formula  space group  theory  remark  formation energy [eV/atom]
Y$_{2}$GaSi$_{2}$  Immm, No. 71  GGA-PBEsol  -  -0.8
Nb$_{6}$NiCu  I4/mmm, No. 139  SevenNet-l3i5 (machine-learned potential)  doubtful: it relaxed to a cell whose proportions differ from the given one's by over 8%  0.0